CuBSSe (space group Cc), (010) slab, t_film = 14.4 Å by HISS → E_vac − E_CBM 3.5 eV
Mn2IrSi (space group F-43m), As atom occupying a Si lattice site (As_Si), substituted fraction x = 1/8 by PBEsol+DMFT → long-time d-shell moment in the paramagnet (maximum over sites) 3.083 μB, maximum short-time (τ = 0) d-shell moment 3.329 μB
Mg2Zn2S3Se (space group R3m), Cu substituting for Zn (next to 4 S), 1 in 8 by SevenNet-l3i5 (machine-learned potential) → substitutional energy 1.5 eV
KRhTe2 (space group P-3m1) by GGA-PBEsol → average volume per atom 28 A^3/atom
ordered In0.5Ga1.5AlN2P (space group C2) by r²SCAN → mixing enthalpy with respect to Imm2 Ga2AlN2P and Imm2 In2AlN2P 8.406 meV per atom
Ti2TaMoCo12 (space group Fmm2) by PET-OMat-S (machine-learned potential) → Voigt–Reuss–Hill shear modulus 92.18 GPa, aggregate Young's modulus Y (VRH) 240.1 GPa, maximum phonon frequency at Γ (simulation cell) 279.9 1/cm, mixing enthalpy with respect to Pmm2 TiMoCo6 and Pmm2 TiTaCo6 -1.031 meV per atom, polycrystalline Poisson's ratio ν (Hill average) 0.302, longitudinal wave velocity of the polycrystalline aggregate 5.835 km/s
La4Y2O9 (space group P1), N atom occupying an O lattice site (N_O) (site 8 of 9), substituted fraction x = 1/18 by HISS → calculated energy gap between occupied and unoccupied states 3.024 eV, total spin moment m_s of the cell 1 μB, maximum local spin moment 0.773 μB
NaLi2CrO4 (space group I-42m), (100) slab, t_film = 5.0 Å by r²SCAN → VBM depth below vacuum 4.3 eV
Mg2Zn5O7 (space group R-3m), Al atom occupying a Zn lattice site (Al_Zn) (site 2 of 3), doped with 20% aluminum by SCAN0 (remark: doubtful) → total spin moment m_s of the cell 0.125 μB, maximum local spin moment 0.047 μB
Au2Cu8Si, (100) film, about 13 Å thick (on the ordered crystal's own axes), with Pt for the outermost Au by GAM (remark: doubtful) → D(E) averaged from about 0.2 eV below to about 0.2 eV above E_F 0.259 states/eV per atom
Hf5CrN6 (space group P2/m), neutral N self-interstitial (N_i), 24-atom cell, μ_i = μ_i(pure element) by HSE06 (remark: doubtful: it includes the strain energy of another functional's geometry) → defect formation enthalpy ΔH_f 2.6 eV
RhCo (space group I41/amd), (100) slab, t_film = 7.2 Å by LDA (remark: doubtful: it includes the strain energy of another functional's geometry) → surface energy 3.3 J/m²